DFT results

Fm-3m Ir(111) on Fm-3m ScN(100); r2SCAN+rVV10; shortest interatomic distance across the interface: 2.19 Å; interface dipole (ID): 2.24 eV
WTeSe on ZrSSe; r2SCAN+rVV10; interfacial binding energy (E$_b$): 15.7 meV/Å^2; interlayer distance: 3.48 Å; interfacial dipole shift: -0.105 eV
In0.375Al0.625P/In0.5625Al0.4375P on GaAs(001); HSE06 + SOC; band offset CBM(In$_{0.5625}$Al$_{0.4375}$P) − CBM(In$_{0.375}$Al$_{0.625}$P): 0.170 eV; band offset VBM(In$_{0.375}$Al$_{0.625}$P) − VBM(In$_{0.5625}$Al$_{0.4375}$P): -0.108 eV; computed band gap of In$_{0.375}$Al$_{0.625}$P: 2.14 eV; computed band gap of In$_{0.5625}$Al$_{0.4375}$P: 2.20 eV
hexagonal BeO(10$\bar{1}$0) deposited on cubic InAs(110), fit 2; r2SCAN+rVV10; interfacial work of separation: 0.685 J/m²; shortest interatomic distance across the interface: 2.32 Å; interface dipole (ID): -0.310 eV
α-Ta(100) deposited on orthorhombic Cu$_3$Ge(001); r2SCAN+rVV10; interfacial work of separation: 3.73 J/m²; shortest interatomic distance across the interface: 2.54 Å; work function of Ta minus that of Cu$_3$Ge: -0.748 eV
R-3 MgTiO3(01-12) on P63mc ZnO(11-20); r2SCAN+rVV10; interfacial work of separation: 2.21 J/m²; shortest interatomic distance across the interface: 1.96 Å; interface dipole (ID): -0.362 eV
bcc Nb(110)/orthorhombic LaYO$_3$(100); r2SCAN+rVV10 with HSE06 band edges (remark: this method failed a lab check: a barrier's change between two metals on one substrate); Schottky barrier Φ$_n$: 2.32 eV; Schottky barrier Φ$_p$: 4.03 eV
2D heterostructure PtS$_2$/MoTeS; r2SCAN+rVV10 with HSE06 band edges (remark: this method failed a lab check: barrier for holes); band offset VBM(MoTeS) − VBM(PtS$_2$): 0.684 eV
Ga(010) on ZrO2(100) (polar orthorhombic hafnia structure); r2SCAN+rVV10 with HSE06 band edges; Schottky barrier Φ$_n$: 1.16 eV
P63/mmc GaSe(0001) on F-43m AlP(111)A; r2SCAN+rVV10; interfacial work of separation: 0.442 J/m²; shortest interatomic distance across the interface: 2.78 Å; interface dipole (ID): -0.638 eV
orthorhombic Li$_2$SiS$_3$ (#36); r²SCAN; bulk elastic modulus: 39 GPa
tetragonal Sn(101) deposited on hexagonal ZrB$_2$(11$\bar{2}$0), fit 4; r2SCAN+rVV10; interfacial work of separation: 2.52 J/m²; shortest interatomic distance across the interface: 2.43 Å; work function of Sn minus that of ZrB$_2$: -0.0710 eV
chalcopyrite ZnSnP2 (I-42d); r²SCAN; ρ: 4.52 g/cm3; formation energy with respect to competing phases: -26 meV/atom; atomization energy per atom: 3.15 eV atom⁻¹; vs measured: density 4.53 g/cm³ (chalcopyrite, from lattice constants)
tetragonal BaZrN$_2$(001) deposited on tetragonal Cu$_2$CdGeSe$_4$(001); r2SCAN+rVV10; interfacial work of separation: 1.10 J/m²; shortest interatomic distance across the interface: 1.90 Å; interface dipole (ID): -2.24 eV
orthorhombic In$_4$Te$_3$(010)/half-Heusler YPtSb(110) stack; r2SCAN+rVV10 with HSE06 band edges; band offset VBM(In$_4$Te$_3$) − VBM(YPtSb): -0.727 eV; band offset CBM(In$_4$Te$_3$) − CBM(YPtSb): -0.903 eV
cubic Mg$_2$Ge(111) deposited on cubic BaO(100); r2SCAN+rVV10; interfacial work of separation: 0.991 J/m²; shortest interatomic distance across the interface: 1.99 Å; interface dipole (ID): 2.30 eV